r2SCAN+rVV10//rev-vdW-DF2 gives the reaction CH3N(C)CH2* → CH3N(C)CH* + H* on Ni(111) (remark: the same calculation in rev-vdW-DF2 missed its lab check) an activation barrier relative to the adsorbed reactant of 0.74 eV.
r2SCAN+rVV10//rev-vdW-DF2 predicts that PF* → F* + P* on Si-terminated NiSi2(111) (remark: the same calculation in rev-vdW-DF2 missed its lab check) has an activation barrier relative to the adsorbed reactant of 0.53 eV.
rev-vdW-DF2 gives the reaction Mo(N(CH3)2)4* → Mo(N(CH3)2)3* + N(CH3)2* on Mo(111) (remark: this method missed its lab check) an activation barrier relative to the adsorbed reactant of 0.01 eV and a transition-state energy referenced to the vapor-phase reactant of -3.57 eV.
RPBE//rev-vdW-DF2 predicts that AlCl2I(ads) → AlCl2(ads) + I(ads) on Al-terminated γ-TiAl(110) (remark: the saddle is mainly another motion than the bond's breaking) has an activation barrier relative to the adsorbed reactant of 0.09 eV and a transition-state energy referenced to the vapor-phase reactant of -1.16 eV.